We ran HSE06 on hexagonal KIrO2 (P63/mmc) and found that its computed min. direct gap is 3.66 eV.
We ran r²SCAN on monoclinic CaZnAsP (C2/m) and found that its total magnetic moment per atom is 0.0 μB/atom.
When TiPdSi (Pnma) is calculated with r²SCAN, the bulk modulus B_0 is 179 GPa.
We ran HSE06 on rhombohedral GeAs2Te2Se2 (R-3m) and found that its computed band gap E_g is 0.8 eV.
When alpha-Ta2C (P-3m1) is calculated with r²SCAN, intrinsic part, bands filled at 300 K, the intrinsic spin Hall conductivity calculated with r²SCAN is -1181 ħ/e S/cm and the collinear spin Hall conductivity from r2SCAN with spins parallel to the spin current is 78 ħ/e S/cm.
We ran PBEsol on NbAlB4 (P6/mmm) and found that its mean atomic volume is 9 Å^3/atom.
When rhombohedral K4Zn7Sn6Sb10 (R3c) is calculated with HSE06, the computed min. direct gap is 0.96 eV, the computed E_g^SOC is 0.50 eV, the density is 5.07 g/cm3 and the formation energy with respect to competing phases is 31 meV/atom.
We ran r²SCAN on hexagonal PdTi4N3 (P63/mmc) and found that its ΔE_f is -1.6 eV/atom.
We ran r²SCAN on the (010) surface of Li2CuVO4 (Pmn21) and found that its surface energy is 0.5 J/m2.
We ran r²SCAN on the (121) surface of CeMnO3 (Pnma) and found that its surface energy is 1.1 J/m2.
When a (100)-oriented orthorhombic Zn3TeS2 surface (Cmc21) is calculated with r²SCAN+rVV10, the surface energy is 0.5 J/m2.
When orthorhombic Mo2RuAl4B2 (Cmmm) is calculated with PBEsol, the electrical resistivity of a square nanowire 8 nm wide at 300 K is 35.4 μΩ-cm.
When a (110)-oriented monoclinic Ag2HgGeSeS3 surface (Cm) is calculated with r²SCAN, the surface energy is 0.3 J/m2.
When a (130)-oriented orthorhombic HfSn2Se4 surface (Pbam) is calculated with r²SCAN+rVV10, the surface energy is 0.2 J/m2.
We ran r²SCAN on monoclinic CuAlSi2As4 (Pc) and found that its bulk modulus B_0 is 82 GPa.
We ran r²SCAN on rhombohedral Mg10N (R-3m) and found that its ΔE_f is -0.2 eV/atom.